| crystal | space group | functional | remark | electron band mass [m0] |
|---|---|---|---|---|
| Sr₂CrO₂Cl₂ | I4/mmm, No. 139 | DFT-HSE06 | not the ground state; doubtful | 0.55 |
| magnesium aluminum telluride (MgAl₂Te₄) | R3̄m, No. 166 | PBEsol+D3 | doubtful | 0.13 |
| ordered BaMg₂PSb₀.₅As₀.₅ | I4mm, No. 107 | DFT-r2SCAN | - | 0.34 |
| ordered In₀.₁₂₅Ga₀.₆₂₅Al₀.₂₅P | R3m, No. 160 | DFT-r2SCAN | - | 0.33 |
| CsRbCdMg₂O₄ | Cm, No. 8 | mTASK | - | 0.48 |
| BaSrLaTaO₆ | Cm, No. 8 | WC | - | 0.87 |
| In₄BP₃Sb₂ | Cm, No. 8 | r²SCAN+rVV10 | doubtful: the gap is so narrow that the bands may be inverted | 0.24 |
| SrZn₂Cl₄F₂ | C2/m, No. 12 | DFT-r2SCAN | - | 0.46 |
| Cu₂TlAlS₃Se | P1, No. 1 | DFT-HSE06 | - | 0.17 |
| cesium potassium telluride (CsKTe) | P4₂/mmc, No. 131 | DFT-PBEsol | - | 0.31 |
| TlAlPAs | R3m, No. 160 | MS-PBEl | doubtful: the gap is so narrow that the bands may be inverted | 0.03 |
| InGaB2N4 | I-42m | DFT-PBEsol | - | 0.28 |
| Ba₄Sr₂Te₃S₃ | Cm, No. 8 | DFT-r2SCAN | doubtful | 0.41 |
| Cs₂RbWO₃F₃ | R3, No. 146 | DFT-r2SCAN | - | 3.30 |
| Zn₃Ga₃Si₂TaO₁₄ | P321, No. 150 | DFT-PBEsol | - | 0.33 |
| Zn4SSe2Te | P-4m2 | DFT-PBEsol | - | 0.10 |